Computed values

At the HSE06 hybrid DFT level, Ru on Ti's site in rutile TiO2 (space group P42/mnm) (charge +3, spin 1/2, about Cs symmetry, nucleus: Ti with 6 O at 1.88 to 2.14 Å, 3.68 Å from the atom with the most spin, mean of 4 alike) (remark: not checked against measurements; the sign means little, as η is near 1) shows a C_Q(⁴⁷Ti) of 25.5 MHz and an electric field gradient asymmetry parameter of 0.97. At the DD-PBE0 on HSE06 geometries level, Ti on Hf's site next to Y on Hf's site in HfO2 (space group Pca21) (charge 0, spin 1/2, about C1 symmetry, nucleus: Ti with 7 O at 1.88 to 2.29 Å, part of the defect, 2.15 Å from the atom with the most spin) (remark: not checked against measurements; a lower, rearranged state exists; the electron may be partly the host's own; the sign means little, as η is near 1) shows a C_Q(⁴⁷Ti) of 32.5 MHz. At the HSE06 hybrid DFT level, the Si_Zr–Ti_Zr pair in baddeleyite (ZrO2) (charge +1, spin 1/2, about C1 symmetry, nucleus: Ti with 6 O at 1.81 to 2.29 Å, part of the defect, 4.85 Å from the atom with the most spin) (remark: not checked against measurements; a lower, rearranged state exists) shows a C_Q(⁴⁷Ti) of 33.9 MHz and an electric field gradient asymmetry parameter of 0.39.